| Compound | Space group | Case | Functional | Remark | Phonon heat conductivity for 1 × 10²¹ defects per cubic centimeter at 300 K [W/(m·K)] |
|---|---|---|---|---|---|
| 3C-SiC | F-43m | Mn on C's site, charge +2, 3 unpaired electrons, Mn relaxed off the site, like an interstitial beside a vacancy, no free-carrier scattering | r²SCAN + T-matrix and Boltzmann transport | this method missed its lab check on dopants that give free carriers; the defect's scattering is probably a little low; leaves out scattering by the defect's spin or reorientation; may not be converged in the phonon mesh; rough, as it's largely extrapolated to long waves | 67.0 |